According to r²SCAN+SOC, HfZrAuAg (P4mm, #99) has an electronic DOS in a window of about ±0.4 eV centered on the Fermi energy of 0.497 states/eV per atom.